First-principles data

compound & space group & case & method & remark & result \\
\hline
Y2NO & R-3m & - & PBEsol & - & cell volume per atom 13.9 Å³ per atom \\
rock-salt TiC & Fm-3m & Se substituting for C, 1 in 27 & r2SCAN & - & DOS near E_F (about ±0.4 eV) 0.172 states/eV per atom \\
TiAg & - & thin film exposing the (101) face, slab thickness of about 14 Å & HSE06 & - & theoretical VBM–CBM gap 0.00 eV \\
(110) WMoAl2 surface & P4mm & 4.6-Å-thick slab & r2SCAN & - & work function 4.49 eV \\
(11-20) HgGa4As4S surface & R3m & 6.0-Å-thick slab & HSEsol & - & theoretical direct gap E_g,dir 1.398 eV \\
Mg3Pd4Al2 & P-3m1 & - & SevenNet-0 (machine-learned potential) & - & bulk elastic modulus 108 GPa \\
(001) CrPdAs surface & Pnma & 11.3-Å-thick slab & MACE-MPA-0 (machine-learned potential) & - & surface energy σ 0.96 J/m² \\
Rh6Al2B & Fm-3m & Cd substituting for Al, 1 in 8 & r2SCAN & - & substitutional energy 1.77 eV \\
(11-20) YScO2 surface & R-3m & 10.6-Å-thick slab & r2SCAN & - & work function 2.50 eV \\
(001) Ca3FeN3 surface & Cmcm & 12.4-Å-thick slab & MS1 & - & conduction band minimum below the vacuum level 2.74 eV \\
Li2ZnSi & P-3m1 & Al substituting for Zn, 1 in 18 & WC & doubtful: it includes the strain energy of another functional's geometry & substitutional energy 0.31 eV \\
Ag8Sn3 & C2/m & (100) surface, 9.1 Å film & HSE06 & doubtful: it includes the strain energy of another functional's geometry & surface energy σ 0.77 J/m² \\
Ru & R-3m & (0001) surface, 4.3 Å film & rev-vdW-DF2 & - & surface energy σ 2.81 J/m² \\
HgZn3Se2Te2 & R3m & point defect Cd_Zn (site 2 of 3), substitution level 1/12 & PBEsol & doubtful: it includes the strain energy of another functional's geometry & substitutional energy -0.13 eV \\
(110) PbSn2S2Se surface & Cmc2_1 & 5.7-Å-thick slab & LDA & - & ionization potential 5.09 eV \\
ZrSnS2Te2 & Pm & two-dimensional (2D) nanosheet, 1L & rVV10 & - & cleavage energy E_cl 0.34 J/m² \\
(010) Ba2SrAl2As4 surface & C2/m & 8.3-Å-thick slab & GAM & - & theoretical VBM–CBM gap 0.00 eV \\
YTl2InBr6 & R3 & point defect Hg_In, substitution level 1/4 & PBEsol & - & substitutional energy 1.27 eV \\
(100) bismuth cobaltite surface & Pnma & 10.9-Å-thick slab & r2SCAN+rVV10 & - & conduction band minimum below the vacuum level 4.60 eV \\
(100) Hf2NiZnN surface & P4/nmm & 13.6-Å-thick slab & PBEsol & - & surface energy σ 1.78 J/m² \\
(11-20) CaVB4 surface & P6/mmm & 6.1-Å-thick slab & BEEF-vdW & doubtful: it includes the strain energy of another functional's geometry & surface energy σ 2.40 J/m² \\
Sr3MgAl8 & R3m & point defect V_Mg^×, 48 atoms per supercell, pure elements as reference & r2SCAN & doubtful & energy of formation 0.55 eV \\
NbWRh2Ni4 & Cmmm & - & RPA@r2SCAN & - & energy relative to the composition-weighted average of WRhNi2 and NbRhNi2 in their P4/mmm forms 6.867 meV atom⁻¹ \\
Sc2Ni4GaGe3 & P-4m2 & point defect Zn_Ga, substitution level 1/4 & PET-MAD-S 1.6 (machine-learned potential) & - & substitutional energy 0.37 eV \\